Calculated properties

Formula & Symmetry & Case & Functional & Calculated min. direct gap [eV] & measured \\
\hline
RhLiCs$_{2}$F$_{6}$ & #225 & - & optB88-vdW & 1.768 & - \\
Ge$_{6}$H$_{14}$O$_{5}$ & #5 & pressurized to 3 GPa & HLE16 & 4.219 & - \\
Li3PO4 & Pnma & +3% biaxial strain in the (010) plane & HSE06 & 7.588 & unstrained Li3PO4 (γ, Pnma): band gap = 8.0 eV (single crystal) \\
C$_{4}$H$_{20}$B$_{4}$Cl$_{2}$N$_{2}$O$_{6}$ & #2 & - & rVV10 & 3.836 & - \\